First-principles data

Within r2SCAN+rVV10, the reaction Si-H* + AlMeCl2 → Si-AlCl2* + CH4 (ligand exchange on a hydrogen-ended surface) on H:Si(100)-2×1 with both atoms of every dimer singly terminated (slab area 1.18 nm² per cell) is found to have a new Al-Si bond length in the product of 2.41 angstrom.